rhombohedral barium tellurite (R3m) / DFT (r2SCAN) / energy of formation: -1.99 eV per atom
tetragonal HfTi2Os3 (P4/mmm) / DFT (r2SCAN) / energy of formation: -0.77 eV per atom